First-principles data

Calculations on PtAlPb (F-43m) with PET-OMAD-S (machine-learned potential) yield a volume of 21 Å³/atom.
With vdW-DF2, we obtain for ZnPSe3 (R-3) a volume of 26 Å³/atom.